Simulation summary

We ran DFT (PBE) on Al2Ga3PAs4 (R3m, No. 160) (+2% uniaxial strain along [0001], other dimensions held) and found that its calculated lowest direct band-gap energy E_dir is 0.670 eV.
We ran DFT (PBE) on TiTa2IrCo8 intermetallic (Cm, No. 8) (+2% biaxial strain in the (001) plane) and found that its atomic volume is 12.6 Å3/atom.